DFT results

CaCdP (space group C2/m, No. 12) was studied in r2SCAN, where its E_f equals -0.83 eV atom⁻¹.